{"formula": "AuRh₂Y₄", "sg": "#166", "xc": "r²SCAN", "V/N [Å³ per atom]": 23.4}
{"formula": "PaNiBiO₆", "sg": "#149", "xc": "r2SCAN+U", "V/N [Å³ per atom]": 13.0}